At the transition-state theory on r2SCAN+rVV10 (no better than guessing on published processes) level, the initial uptake of tetrakis(dimethylamido)hafnium with no inhibitor on bare W(110) versus 4H-SiC(0001), with one OH on each top Si atom (precursor at 10 Pa) (remark: this method missed its lab check on sticking probabilities; first steps on ideal surfaces, not a film's selectivity; this approach missed its lab check on selectivity; uptake on W(110) may be too high; uptake on hydroxylated SiC may be too high) shows a log₁₀ of the uptake selectivity ratio, W(110) over hydroxylated SiC, at 150 °C of 0.0, a log₁₀ of the uptake selectivity ratio, W(110) over hydroxylated SiC, at 250 °C of 0.4 and a log₁₀ of the uptake selectivity ratio, W(110) over hydroxylated SiC, at 350 °C of 2.0.